PET-MAD-S 1.6 (machine-learned potential) predicts that Al2NP (R3m, #160) (ε_biax = -1.5% in the (0001) plane) has a volume of 14.6 Å³/atom. DFT (PBEsol) gives ZrW3C2 (P63/mmc) a volume of 13.3 Å³/atom. r2SCAN meta-GGA predicts that SrCo2As2 (I4/mmm, #139) has a magnetic moment of 0.27 μB/atom. r2SCAN+D3(BJ)-ATM gives Li5NCl2 (R-3m, #166) (-1.5% strain applied along the [1-100] axis) an energy relative to the unstrained cell of 0.834 meV/atom and a uniaxial stress, positive in tension of -1.370 GPa. GW (G0W0@PBE) gives BaTiO3 (Pm-3m, #221) (at the lattice parameters of SrTiO3) a theoretical band gap of 3.36 eV. In the lab, unstrained BaTiO3 (Pm-3m) shows a band gap of 3.41 eV (thermal gap from high-temperature equilibrium conductivity (above 600 C), conductivity minimum vs PO2). DFT (PBEsol) gives 3C-GaP (-1% strain applied along the [110] axis) a lowest optical phonon at the zone centre (negative if imaginary) of 356.9 cm⁻¹. rev-vdW-DF2 predicts that GeBiSbS4 (R3m, #160) has an electron effective mass of 0.23 m_e. DFT (PBE) gives WMoO6 (P42_12, #90) (remark: doubtful: the gap is so narrow that the bands may be inverted) a hole mass (harmonic mean over directions) of 1.737 m_e. revPBE gives Ni6BSi2 (P-62m) a density of states within about 0.2 eV of the Fermi level of 0.445 states/eV per atom. DFT (PBE) gives ScTaH2 (Pmmm, #47) a formation energy of -0.28 eV/atom. DFT (PBEsol) gives HfW2Mo3N6 (P-3m1) (+2.25% biaxial strain in the (11-20) plane, other dimensions held) a mean distance to the nearest neighbour of 2.198 Å, a shortest distance from N to its first shell of neighbours of 2.183 Å and a longest distance from N to its first shell of neighbours of 2.292 Å. DFT (PBE) predicts that chalcopyrite ZnSiAs2 (I-42d, #122) (ε_biax = -3% in the (100) plane) has a hole mass (harmonic mean over directions) of 0.161 m_e.